reaction Al(CH3CH(CH2)CH3)(Me-amd)* → Al(CH3CH(CH2)CH3)* + Me-amd* on Al-terminated Ni2Al3(10-11), Me-amd: N,N'-dimethylacetamidinate by RPBE//rev-vdW-DF2 (remark: DFT didn't follow the whole path) => energy barrier for the surface reaction from the adsorbed initial state 0.48 eV
manganese diffusing along a symmetric Σ3 (112)[1-10] tilt grain boundary in BCC molybdenum by r²SCAN (remark: this method missed its lab check) => segregation energy, E<sub>seg</sub>, with respect to the most stable bulk site in Mo (negative for attraction) -0.08 eV